compound  case  functional  remark  result
fourth transition state in the aqueous cleavage of the Si-O bond of SiF3-OB(OH)2 (a cluster model of borosilicate glass) by F⁻  3 further explicit waters, etchant at 1 mol/L, associative path; at this point: Si-O breaks  B3LYP-D4/C-PCM  -  Si–O distance to the leaving group 2.841 Å; abs(ν_imag) 51 cm⁻¹
isolated slab of 12 cation layers cleaved from bulk α-Al2O3 (corundum, R-3c) along the (10-10) plane  hkl for a 4.8 × 4.8 × 13.0 Å cell, adsorbate-free, in-plane cell optimized, areas quoted as cleaved  r2SCAN+rVV10  not checked against measurements  γ_surf (mean of both faces) 2.62 J/m²; energy relative to the bulk α (corundum, R-3c) phase 419.5 meV per cation; unsigned vacuum potential jump ΔV_vac between opposite faces 0.00 eV